Computed values

| compound | symmetry | case | method | remark | result |
|---|---|---|---|---|---|
| hydroxylated monoclinic HfO2(001), with 7.6 bridging OH per nm² | - | band of the antisymmetric Hf-O stretch of OH bonded to two Hf (mixed with the symmetric Hf-O stretch of OH bonded to two Hf; bend of OH bonded to two Hf; 4 modes per cell), 1.1 nm² cell | HSE06-D3(BJ) | not checked against measurements; less sure, as it couples to atoms that were held | IR intensity per cell from the dynamic dipole normal to the surface 2.1 km/mol |
| rutile TiO2 | P4_2/mnm, No. 136 | substitutional palladium impurity at the titanium site, N↑ − N↓ equivalent to 1 μB at q = -1 and 2 μB at q = -2 | HSE06 + one-dimensional multiphonon theory | a lower electronic state was found; depends on the cell's size; the host also self-traps holes; from an extrapolated curve; other routes probably dominate; such values missed their lab check badly, and real capture can be far faster | direct multiphonon hole capture cross-section at 300 K, charge state -2 1.6e-22 cm²; direct multiphonon hole capture cross-section at 150 K, charge state -2 1.1e-22 cm²; direct multiphonon hole capture cross-section at 450 K, charge state -2 2.8e-22 cm²; direct multiphonon hole capture coefficient at 300 K for the defect in charge state -2 1.2e-15 cm³/s; local Arrhenius activation energy of the cross-section for capturing a hole at charge -2, near 300 K 0.03 eV |
| rearranged form of amorphous Si3N4 with NH2 and NH | - | one impact of a neutral 5 eV H atom, incident along the normal, aimed at a point 0.1 Å from the highest Si atom, on a line that passes 0.60 Å from H 0.7 Å above the top and 0.66 Å from N at the top, slab at 0 K | r2SCAN molecular dynamics | not checked against measurements; one trajectory, not a mean; a learned potential made the glass | kinetic energy of the H ejected from the front 1.43 eV; exit angle of the H ejected from the front (from the normal) 83 degrees |
| α-cristobalite SiO2(101) surface with 4.9 single silanol groups per nm² | - | band of the bend of OH bonded to Si (the higher in wavenumber of 2 such; one mode per cell) at the reacting site before the step O-Ru(EtCp)* + N2H4 → O-Ru(NHNH2)* + EtCpH (earlier: Ru(EtCp)(dmpd) binds at O-H and loses dmpd as Hdmpd; dmpd = 2,4-dimethylpentadienyl), 1.6 nm² supercell | DFT-PBEsol | not checked against measurements; another conformer than in r2SCAN+rVV10 | IR intensity per cell from the dynamic dipole normal to the surface 41 km/mol |
| zircon-type HfSiO4 | - | titanium–hydrogen defect pair (Ti_Hf–H_i), charge 0, spin 1/2, about C1 symmetry, nucleus: Ti with 8 O at 2.03 to 2.33 Å, part of the defect and with the most spin | PBEsol on HSE06 geometries | - | ∫(ρ↑ − ρ↓) dV over the atom's Voronoi cell 0.889 electrons |
| Ir(111) with no preadsorbed species | - | band of the Ir-H stretch of IrH bonded to 9 Ir (one mode per cell) at the reacting site before the step Br* + H* → HBr (earlier: HBr dissociates at a bond to H), 1.0 nm² supercell | r2SCAN+rVV10 | not checked against measurements | IR intensity per cell from the dynamic dipole normal to the surface 1.0 km/mol |
| breaking of the Cd-S bond in a cluster model of CdS, Cd(OH)(H2O)2-SH, on reaction with H3PO4 in the aqueous phase | - | 1 M etchant, +3 explicit H2O, direct reaction, no adduct formed | ωB97M-V/SMD//B3LYP-D4 | this method missed its lab check; the metal has fewer neighbors than in many solids, so may react far more easily than its film; the metal may hold too few waters; ωB97M-V's barriers on metals are below measured ones | gas-phase electronic contribution to ΔG‡ at 25 °C 92.1 kJ/mol; continuum solvation contribution to ΔG‡ at 25 °C -30.1 kJ/mol; ZPE part of the Gibbs barrier (25 °C) -10.1 kJ/mol; thermal enthalpy term ΔH‡_therm of the Gibbs energy of activation at 25 °C 3.0 kJ/mol; −TΔS‡ at 25 °C -6.5 kJ/mol |
| wurtzite GaN | P63mc | Ca on Ga's site next to Li on Ga's site, charge -2, spin 1/2, about Cs symmetry, nucleus: N with 2 Ga at 1.90 Å, 1 Li at 2.07 Å and 1 Ca at 2.19 Å, with the most spin | hybrid DFT (HSE06) | - | ¹⁴N isotropic hyperfine coupling constant 28.4 MHz; axial part b of the ¹⁴N hyperfine interaction (A∥ = a_iso + 2b) 37.8 MHz; ¹⁴N NQCC 4.94 MHz; asymmetry parameter η 0.60; ∫(ρ↑ − ρ↓) dV over the atom's Voronoi cell 0.822 electrons; net s-electron spin within the atom's projector augmented-wave sphere 0.020 electrons |
| initially clean, unterminated 4H-SiC(11-20) after adsorbing 29.8 nm⁻² of O | - | reaction O(g) → O(surface), surface unit cell of 1.07 nm² | RPBE//r2SCAN+rVV10 | r2SCAN+rVV10 missed its lab check on metals; a rebuilt layer, which a real surface needn't reach | mean differential reaction energy over the range from zero to this coverage -5.94 eV |
| B2H6/Si(100)-(2×1)-F (one F bonded to each dimer atom) | - | 0.85 intact molecules per nm² | RPBE-D3//r2SCAN+rVV10 | not checked against measurements | energy of adsorption, negative when adsorption is favorable -0.18 eV |
| an extra Y atom in fluorosilicate glass (SiOF) with 7% F | - | charge +1, mean over cells' lowest sites | DFT (r2SCAN) | the glass is a bond-switching model | Bader charge on the Y atom 2.26 e; net spin magnetization 0.0 μ_B |
| the reaction Rh(hfac)(CO)2* → Rh(hfac)(CO)* + CO* on Rh(111) precovered with 2.5 CH3 per nm² | - | 1.57 nm² cell, hfac: hexafluoroacetylacetonate | harmonic transition-state theory on optB88-vdW//rev-vdW-DF2 | the same calculation in rev-vdW-DF2 missed its lab check on clean surfaces' barriers; the search may have missed a lower arrangement of the layer; may be too fast, as any rise to the separated fragments isn't counted | log₁₀ of the forward rate constant kf (s⁻¹) at 200 °C 11.1; log₁₀ of the forward rate constant kf (s⁻¹) at 300 °C 11.5; log₁₀ of the forward rate constant kf (s⁻¹) at 400 °C 11.8; log10 of the reactive sticking coefficient at 300 °C, neglecting site blocking by the layer 0.0 |
| bilayer of a-Al2O3 on top of a-In3GaZn2O8 | - | O atom (bonded to 1 H at 0.97 Å and 3 Al at 1.91 to 1.99 Å; bonded to the added H; 4.6 Å into the amorphous Al2O3 from the interface) at an O vacancy with added H and F (charge +2; 1.5 Å into the amorphous Al2O3 from the interface) in a stack | r2SCAN ΔSCF on HSE06 geometries | atoms' shifts narrowly missed their lab check; one small model of the interface; includes a wider rearrangement of the stack | O 1s CLS vs. mean BE inside defect-free a-Al2O3 2.42 eV |
| Ag interstitial in a-Ga2O3 | - | charge state q = +1, arithmetic mean over cells | PBEsol on r2SCAN geometries | not checked against measurements; a learned potential made the glass; a lower path may be missing | Em (10 Å, from lowest-energy site) 2.31 eV |
| Hf0.75Zr0.25O2 (Pca2₁) doped with Ge at 3.12% of the cation sublattice | - | zero external stress, random alloy modelled by one Hf23Zr8GeO64 SQS | hybrid DFT (HSE06) | not checked against measurements | calculated Eg (counting any defect levels) 5.7 eV |
| alpha-Al2O3 | - | magnesium–zinc defect pair (Mg_Al–Zn_Al), charge -1, spin 1/2, about C1 symmetry, nucleus: Al with 6 O at 1.86 to 1.97 Å, 1.86 Å from the atom with the most spin | hybrid DFT (HSE06) | HSE06, which gave the structure, may spread the hole too far; the isotropic part lacks core polarization | ²⁷Al principal hyperfine constant Aii (smallest in magnitude) -13.6 MHz; aluminum-27 A-tensor principal value ranked second by magnitude -15.9 MHz; ²⁷Al principal hyperfine constant Aii (largest in magnitude) -16.3 MHz |
| B substituting for Si at the coincidence interface of tetragonal MoSi2(110) with bilayer graphene | - | ground-state site, one solute per 0.71 nm², 4:13 surface-cell ratio, relative rotation 13.9°, graphene under 2.1% and 1.8% strain | r2SCAN+rVV10 | an idealized interface, with no sites tried inside the graphene | r_min(B–Si) measured from the solute 2.00 Å; r_min(B–Mo) measured from the solute 2.32 Å; Bader charge of solute B -1.67 e; Voronoi volume of the B solute 12.9 Å^3 |
| gaseous ZnHI | - | name: hydridoiodozinc | binary-encounter-Bethe (BEB) theory on G0W0 levels//ωB97X-D3(BJ) | not checked against measurements | incident electron energy at maximum ionization cross section 61 eV |
| Ge(100)-(2×1), with one H on each dimer atom | - | etch step (*Ge)2(*GeH)GeH + F2(g) → (*Ge)(*GeH)GeHF + *GeF (F2 breaking the Ge-Ge back bond), 1.28 nm² cell | r2SCAN+rVV10 | - | ZPE correction to ΔE_rxn (product relative to separated reactants) 0.04 eV |
| clean (110)-oriented molybdenum surface | - | one impact of a neutral 50 eV Ar atom, approach at 75° from perpendicular, extrapolated incoming path passing two first-layer Mo atoms at 1.83 and 1.43 Å, target temperature 0 K, depth increasing inward from the highest host atom | r2SCAN molecular dynamics | one trajectory, not a mean | projectile kinetic energy Ek at time 0.8 fs 49.90 eV; projectile kinetic energy Ek at time 5 fs 49.89 eV; projectile kinetic energy Ek at time 9.2 fs 49.87 eV; projectile kinetic energy Ek at time 13.4 fs 49.84 eV; projectile kinetic energy Ek at time 17.6 fs 49.83 eV; projectile kinetic energy Ek at time 21.8 fs 49.82 eV |
| gaseous NbCl5(OMe2) | - | name: pentachloro(dimethyl ether)niobium | r2SCAN-D4//ωB97X-D3(BJ) | not checked against measurements | vertical ionisation energy (VIE) 9.77 eV; adiabatic ionisation potential (AIP) 9.36 eV; vertical electron affinity (VEA) 2.25 eV; adiabatic electron affinity (EA_a) 2.68 eV; vertical detachment energy of the anion 2.81 eV |
| monoclinic ZrO2 | P21/c | La on Zr's site next to Ti on Zr's site, in its lowest form at each charge | DD-r2SCAN | not checked against measurements | lowest eigenvalue of the elastic dipole tensor in charge state -1, with the Fermi level at the VBM (positive for lattice expansion) 4.6 eV; middle principal elastic dipole moment at charge -1, Fermi level at VBM (sign convention: positive expands the crystal) 11.5 eV; highest elastic dipole principal value for the defect with charge -1, Fermi level at the top of the valence band (expansion positive) 23.6 eV |
| V_O + NH complex near the a-Al2O3/a-InGaZnO4 interface | - | 6.4 Å into the a-InGaZnO4 from interface 1 | hybrid DFT (HSE06) | one site in one model; a metastable level; the glass itself may hold the carrier; the passivant doesn't stay bonded at the defect; includes a wider rearrangement of the stack; an unsure charge correction; its depth differs with its charge; this method missed its lab check | +2/+1 trap level above the valence band edge of amorphous InGaZnO4 2.55 eV |
| cubic Ni3Al | Pm-3m, No. 221 | diffusion of interstitial bromine, via kick-out of Ni by Br, p(Br2) = 1 bar, assuming the dilute limit and no compound formation | RPBE + harmonic transition-state theory on rescaled r2SCAN geometries and vibrations | not checked against measurements; run without spin, though r2SCAN would give the crystal moments; the small cell strains the interstitial, raising its energy; the small cell strains the saddle, raising its energy | log₁₀[Φ/(atoms m⁻¹ s⁻¹)] at 100 °C -66.3; log₁₀[Φ/(atoms m⁻¹ s⁻¹)] at 400 °C -29.1; log₁₀[Φ/(atoms m⁻¹ s⁻¹)] at 800 °C -11.8 |